Computed values

* Si$_{64}$Zr (P$\bar{4}$3m, No. 215): r2SCAN single-axis rms displacement u$_{rms}$ (Zr, 0 K) 0.034 Å, single-axis rms displacement u$_{rms}$ (Si, 0 K) 0.049 Å
* La$_{2}$MgS$_{5}$Zn (Cmc2$_{1}$, No. 36), valence-band holes: HSE06+SOC peak relaxation-time-normalized power factor at 300 K with S at least 100 μV K⁻¹ in absolute value 6.8 ×10¹⁰ W/(m K² s)